Calculated properties

DFT (r2SCAN) predicts that a near-interface H-decorated B_C defect in the polar-face SiO₂/4H-SiC stack (4H-SiC(0001) Si-face/SiO₂, interface no. 1, 3.8 Å on the semiconductor side) (remark: one site in one model; the passivant doesn't stay bonded at the defect; not checked against measurements) has an Eb vs. free H atom (EF = Ec of 4H-SiC, > 0 if bound) of 0.75 eV.
hybrid DFT (HSE06) predicts that O vacancy with added H near the amorphous Al₂O₃/amorphous InGaZnO₄ interface (at a depth of 2.5 Å in amorphous InGaZnO₄ from interface 2) (remark: one site in one model; the defect moves or rebonds away from this site; a lower state of another sort isn't counted; a lower structure may be missing; the passivant doesn't stay bonded at the defect; includes a wider rearrangement of the stack; not checked against measurements) has an energy gain on capture of a free H atom (positive if bound), Fermi level at the a-InGaZnO₄ valence band maximum of 4.99 eV, a H binding energy with EF at midgap of a-InGaZnO₄ (free-atom reference, positive = bound) of 3.68 eV and an Eb(H) at EF = EC of a-InGaZnO₄ (vs. free H atom, Eb > 0 means bound) of 2.37 eV.